Simulation summary

Calculations on CaMg2ZnN (calcium magnesium zinc nitride) [No. 123] with HSE12s (remark: doubtful: the cell and its end members may not have kept one structure) yield an energy of mixing from Ca3ZnN and Mg3ZnN in the Pm-3m structure of 38.14 meV/atom.